With rVV10, we obtain for C6H11NO2 [Pna21, orthorhombic] (at 8 GPa) an electron band mass of 1.88 m_e.